Calculated properties

Task: estimate the r²SCAN result for CaSnGe (space group Cmcm, No. 63).
Answer: ΔE<sub>f</sub> -0.45 eV/atom

Task: estimate the r²SCAN+U+rVV10 result for C<sub>10</sub>H<sub>14</sub>MnO<sub>12</sub> (space group C2/c, No. 15).
Answer: ΔE<sub>f</sub> -0.73 eV/atom

Q: What does r²SCAN give for Mn<sub>7</sub>SnN<sub>2</sub> (space group P4/mmm, No. 123)?
A: The ΔE<sub>f</sub> is -0.32 eV/atom.

Q: What does r²SCAN give for NiIr4ZnGa2 (space group P4/mmm)?
A: The ΔE<sub>f</sub> is -0.31 eV/atom.

Q: What does r²SCAN+U give for K<sub>3</sub>LiMn<sub>2</sub>Cl<sub>9</sub> (space group P-3m1, No. 164)?
A: The ΔE<sub>f</sub> is -1.85 eV/atom.

Q: What does r²SCAN give for YNb<sub>6</sub>Sn<sub>6</sub> (space group P6/mmm, No. 191)?
A: The ΔE<sub>f</sub> is -0.36 eV/atom.

Task: estimate the r²SCAN+U result for LiNiPdO<sub>4</sub> (space group Imma, No. 74).
Answer: ΔE<sub>f</sub> -1.17 eV/atom

Task: estimate the r²SCAN+rVV10 result for Hg3Se2S (space group Cmc21).
Answer: ΔE<sub>f</sub> -0.21 eV/atom

Task: estimate the r²SCAN result for Ba3ThZr2O9 (space group P-3m1).
Answer: ΔE<sub>f</sub> -3.57 eV/atom

Q: What does r²SCAN give for Ag<sub>2</sub>HfF<sub>6</sub> (space group C2/c, No. 15)?
A: The ΔE<sub>f</sub> is -2.81 eV/atom.

Task: estimate the r²SCAN+rVV10 result for K<sub>2</sub>NpCl<sub>6</sub> (space group C2/m, No. 12).
Answer: ΔE<sub>f</sub> -2.29 eV/atom

Task: estimate the r²SCAN result for La5AlSi2 (space group I4/mcm).
Answer: ΔE<sub>f</sub> -0.56 eV/atom

Task: estimate the r²SCAN result for Ti<sub>2</sub>V<sub>3</sub>Al<sub>2</sub> (space group C2/m, No. 12).
Answer: ΔE<sub>f</sub> -0.26 eV/atom

Q: What does r²SCAN+rVV10 give for Mg<sub>6</sub>SnBi<sub>2</sub> (space group Immm, No. 71)?
A: The ΔE<sub>f</sub> is -0.14 eV/atom.

Task: estimate the r²SCAN+rVV10 result for Ti2CCl2 (space group R-3m).
Answer: ΔE<sub>f</sub> -1.66 eV/atom

Q: What does r²SCAN give for Ru<sub>2</sub>MnAl (space group P4/mmm, No. 123)?
A: The ΔE<sub>f</sub> is -0.45 eV/atom.

Task: estimate the r²SCAN result for Pd<sub>13</sub>In<sub>2</sub> (space group P-1, No. 2).
Answer: ΔE<sub>f</sub> -0.26 eV/atom

Task: estimate the r²SCAN+U result for Rb3La2CeO6 (space group C2/m).
Answer: ΔE<sub>f</sub> -2.91 eV/atom

Task: estimate the r²SCAN result for NbNiSn (space group P6<sub>3</sub>/mmc, No. 194).
Answer: ΔE<sub>f</sub> -0.17 eV/atom

Task: estimate the r²SCAN+rVV10 result for Sr<sub>2</sub>PdSb<sub>2</sub> (space group C2/m, No. 12).
Answer: ΔE<sub>f</sub> -1.03 eV/atom

Q: What does r²SCAN+rVV10 give for ordered Ba<sub>0.5</sub>Ca<sub>1.5</sub>Ni (space group C2/m, No. 12)?
A: The ΔE<sub>f</sub> is -0.01 eV/atom.

Task: estimate the r²SCAN+rVV10 result for Ca<sub>3</sub>SnI<sub>8</sub> (space group R-3m, No. 166).
Answer: ΔE<sub>f</sub> -1.52 eV/atom

Task: estimate the r²SCAN result for BaPd3Ge2 (space group P6/mmm).
Answer: ΔE<sub>f</sub> -0.62 eV/atom

Task: estimate the r²SCAN result for PtSbP (space group P2<sub>1</sub>3, No. 198).
Answer: ΔE<sub>f</sub> -0.58 eV/atom

Q: What does r²SCAN give for Mn2PdAu3 (space group Cmmm)?
A: The ΔE<sub>f</sub> is -0.33 eV/atom.

Q: What does r²SCAN give for CaPd<sub>3</sub>Ga<sub>2</sub> (space group P6/mmm, No. 191)?
A: The ΔE<sub>f</sub> is -0.81 eV/atom.

Task: estimate the r²SCAN result for Ni<sub>3</sub>V<sub>2</sub>S<sub>8</sub> (space group Pbam, No. 55).
Answer: ΔE<sub>f</sub> -0.76 eV/atom

Q: What does r²SCAN give for Nb<sub>6</sub>Co<sub>16</sub>Si<sub>7</sub> G phase?
A: The ΔE<sub>f</sub> is -0.47 eV/atom.

Q: What does r²SCAN give for Mn<sub>4</sub>Rh<sub>5</sub>Zn (space group P4/mmm, No. 123)?
A: The ΔE<sub>f</sub> is -0.43 eV/atom.

Task: estimate the r²SCAN result for NbPd<sub>2</sub>Zn<sub>3</sub> (space group P4/mmm, No. 123).
Answer: ΔE<sub>f</sub> -0.41 eV/atom

Task: estimate the r²SCAN result for MgGa<sub>3</sub>Al<sub>2</sub> (space group Cmmm, No. 65).
Answer: ΔE<sub>f</sub> 0.02 eV/atom

Q: What does r²SCAN+rVV10 give for Rb<sub>2</sub>NbBr<sub>8</sub> (space group C2/m, No. 12)?
A: The ΔE<sub>f</sub> is -1.19 eV/atom.